crystal & space group & case & method & remark & result & observed \\
\hline
Rh overlayer on Ru(0001) at a temperature of 60 °C and a pressure of 100 Pa & - & - & RPBE & counted from water less hydrogen & energy of adsorbed O 0.74 eV & - \\
CaCdSi (10-13) & P63/mmc & - & DFT-r2SCAN & - & surface energy 0.9 J/m2 & - \\
HgBeGeS4 & I-4 & - & DFT-r2SCAN & - & energy of formation -0.6 eV/atom & - \\
Na4Zn2Sn3O10 & Cm & - & DFT-r2SCAN & - & volume 12 Å³/atom & - \\
K2Mg2Te3 & I-4m2 & - & r2SCAN+rVV10 & - & energy of formation -1.1 eV/atom & - \\
Dy2MgPd2 & P4/mbm & - & DFT-r2SCAN & - & density 8.49 g/cm³; energy above competing phases 1 meV/atom; states at Fermi level 0.66 per eV per atom & - \\
B2 LiMg & Pm-3m & - & DFT-PBEsol & - & net moment 0.0 μB/atom & - \\
KLuSnO4 & Pnma & - & DFT-r2SCAN & - & volume 14 Å³/atom & - \\
B1 cadmium oxide & - & - & DFT-r2SCAN & - & energy of formation -1.3 eV/atom & formation enthalpy -258.2 kJ/mol (monteponite) \\
Sm2O2(SO4) & C2/c & - & DFT-r2SCAN & - & volume 13 Å³/atom & - \\
calculated CH2F2 structure & - & - & PBE-D3 & - & lattice energy 26.7 kJ/mol; molar volume 33.7 cm³/mol; density 1.54 g/cm³ & - \\
Li4OI2 & I4/mmm & (001) surface & r2SCAN+D4 & - & surface energy 0.1 J/m2 & - \\
Ca5Pd2Tl & I4/mcm & - & DFT-r2SCAN & - & volume 28 Å³/atom & - \\
CsZnSnF5 & P-1 & - & DFT-r2SCAN & - & calculated least direct gap 4.72 eV & - \\
chalcopyrite CuBS2 & - & - & r2SCAN+rVV10 & - & energy of formation -0.5 eV/atom & - \\
TaMoC2 & R3 & - & a learned potential, on a structure that the potential relaxed and DFT didn't & - & volume by a learned potential, on a structure that it relaxed and DFT didn't 11.87 Å³ per atom; formation energy by a learned potential, on a structure that it relaxed and DFT didn't -0.108 eV per atom; energy above rivals by a learned potential, on a structure that it relaxed and DFT didn't 345 meV per atom & - \\